Simulation summary

According to B3PW91, wurtzite LiBr (-4.5% strain applied along the [1-100] axis) has a computed E<sub>gap</sub> of 6.58 eV. When unstrained LiBr (NaCl structure, Fm-3m) is measured, the band gap is 7.6 eV.